Crystal & Space group & System & Theory & Mean free path below which phonons carry 10% of the heat [nm] & Mean free path below which phonons carry 50% of the heat [nm] & Mean free path below which phonons carry 90% of the heat [nm] \\
\hline
zinc-blende ZnSe & F$\bar{4}$3m, no. 216 & at 300 K within the relaxation time approximation & r²SCAN + Boltzmann transport (3- and 4-phonon and isotope scattering) & 14 & 110 & 1400 \\